{"compound": "gaseous MoCp(OMe)2", "system": "name: (cyclopentadienyl)dimethoxomolybdenum", "method": "ωB97M-V//ωB97X-D3(BJ)", "remark": "spin-contaminated", "C 2p contribution to the orbital from which the electron is removed in vertical ionisation [%]": 9}